{"formula": "amorphous InGaZnO4 (cooled at 270 K/ps)", "case": "O atom (of a hydroxyl; neighbours Ga at 1.92 Å (which has 4 O), Zn at 2.17 Å (4 O), In at 2.19 Å (6 O); H at 0.989 Å; 0.99 Å from the defect) at interstitial H (charge +1; as a hydroxyl; nearest metals Ga at 2.4 Å, Zn at 2.6 Å, Ga at 2.6 Å, In at 2.7 Å and In at 2.7 Å)", "xc": "HSE06 ΔSCF on r2SCAN geometries", "remark": "a learned potential made the glass; without the cell's charged background, about 0.2 eV higher per unit of positive charge", "O 1s binding energy relative to the average for oxygen in the defect-free film [eV]": 1.79}
{"formula": "α-quartz silicon(IV) oxide", "sg": "P3_221", "case": "B substituting for Si (B_Si), charge -1, atom: O with 1 B at 1.47 Å and 1 Si at 1.58 Å, 1.5 Å from the defect", "xc": "HSE06 ΔSCF on r2SCAN geometries", "remark": "such values missed their lab check", "O 1s binding energy shift with respect to the pristine bulk [eV]": -2.15}
{"formula": "bare monoclinic HfO2(-111)", "case": "O atom (bonded to C; 2.9 Å above the adsorbate-free surface's top heavy atom; one of 2 alike) of intact adsorbed Mo(CO)6, coverage 0.76 per nm²", "xc": "r2SCAN ΔSCF on r2SCAN+rVV10 geometries", "remark": "not checked against measurements", "core-level O 1s binding-energy shift (relative to O bonded to C in gaseous hexacarbonylmolybdenum) [eV]": -1.53, "initial-state part of the O 1s shift (relative to O bonded to C in gaseous hexacarbonylmolybdenum) [eV]": -0.51, "final-state (screening) part of the O 1s shift (relative to O bonded to C in gaseous hexacarbonylmolybdenum) [eV]": -1.02}
{"formula": "cubic yttrium(III) oxide", "sg": "Ia-3", "case": "H–vacancy defect pair (H_i–V_Y), charge -2, on the Y site with 6 O at 2.25 to 2.33 Å, atom: O with 3 Y at 2.13 to 2.22 Å, 2.6 Å from the defect", "xc": "PBEsol ΔSCF on r2SCAN geometries", "remark": "such values missed their lab check", "O 1s binding energy shift with respect to the pristine bulk [eV]": -1.23}
{"formula": "Mo(110), with half a layer of O in threefold hollows (2×1)", "case": "O atom (bonded to C, and to 2 Mo of the surface) of intact adsorbed HCOOH, coverage 0.89 per nm²", "xc": "RPBE ΔSCF on r2SCAN+rVV10 geometries", "remark": "not checked against measurements; at best metastable, as a reacted form is lower", "O 1s core-electron binding energy shift (ΔCEBE) relative to O bound to C in an isolated HCOOH molecule once the adsorbate-free substrate's work function is added [eV]": -1.13}
{"formula": "non-crystalline Ga2O3", "case": "O atom (neighbours Ga at 1.78 Å (which has 4 O), Ga at 1.81 Å (4 O); 3.04 Å from the defect) at an O vacancy holding one H (charge -1; as H on metal; the missing O was bonded to 3 Ga; nearest metals Ga at 1.1 Å, Ga at 1.6 Å, Ga at 2.5 Å, Ga at 3.1 Å and Ga at 3.4 Å)", "xc": "LAK ΔSCF on r2SCAN geometries", "remark": "not checked against measurements; a learned potential made the glass; metals trap two of the electrons, and in HSE06 such forms are almost never as stable as charge +1; without the cell's charged background, about 0.2 eV higher per unit of positive charge", "O 1s binding energy relative to the average for oxygen in the defect-free film [eV]": -0.88}
{"formula": "amorphous HfO2 on amorphous SiO2", "case": "O atom (bonded to 4 Hf at 2.17 to 2.27 Å; 2.0 Å into the amorphous HfO2 from the interface) in a stack", "xc": "PBEsol ΔSCF on HSE06 geometries", "remark": "atoms' shifts narrowly missed their lab check; one small model of the interface", "ΔEB(O 1s) referenced to the average line position inside the a-HfO2 layer [eV]": 0.61, "O 1s XPS shift (initial-state part, referenced to the average peak position inside the amorphous HfO2 film) [eV]": 0.59, "total minus initial-state O 1s core-level shift (both relative to the mean line inside the amorphous HfO2) [eV]": 0.02}
{"formula": "amorphous In-Zn oxide (In:Zn = 1:1)", "case": "O atom (neighbours Zn at 2.05 Å (which has 4 O), Zn at 2.07 Å (4 O), In at 2.26 Å (6 O), In at 2.37 Å (6 O); 3.35 Å from the defect) at an O vacancy holding one H (charge -1; as H on metal; the missing O was bonded to 4 In; nearest metals In at 1.9 Å, In at 2.1 Å, In at 2.3 Å, In at 2.6 Å and Zn at 3.1 Å)", "xc": "HSE06 ΔSCF on r2SCAN geometries", "remark": "not checked against measurements; a learned potential made the glass; it may ionize in a larger cell; metals trap two of the electrons, and in HSE06 such forms are almost never as stable as charge +1; without the cell's charged background, about 0.2 eV higher per unit of positive charge", "O 1s binding energy relative to the average for oxygen in the defect-free film [eV]": -0.78}